With r²SCAN+U, we obtain for spinel CoFe2O4 in Fd-3m a formation energy of -1.6 eV/atom. In the lab, it shows a formation enthalpy of -1087.4 kJ/mol (298 K). With r²SCAN+U, we obtain for Cu2O7V2 in No. 2 a formation energy of -1.8 eV/atom.